Computed values

[r2SCAN+rVV10] α-cristobalite SiO2(101) surface with 4.9 single silanol groups per nm², band of the O-H stretch of OH bonded to Si (the higher in wavenumber of 2 such; one mode per cell) at the reacting site before the step O-SiH2I* + H2O → O-SiH2(OH)* + HI (earlier: SiH2I2 binds at O-H and loses I as HI), 1.6 nm² cell (remark: not checked against measurements): infrared intensity I⊥ (per cell, field perpendicular to the surface plane) = 38 km/mol
[r2SCAN+rVV10] H-passivated Si(001)-2×1, band of the bend of SiH bonded to Ge and two Si (2 modes per cell) at the reacting site after the step H* + H* → H2(g) (with one atom from each of two neighbouring top atoms that aren't dimerised (SiH-H and GeH-H); each site atom also has an outer H), 2.4 nm² cell (remark: not checked against measurements; this method's intensities are noisy on Si and Ge, and weak ones by twofold or more; the product may have lower forms): infrared intensity I⊥ (per cell, field perpendicular to the surface plane) = 0.1 km/mol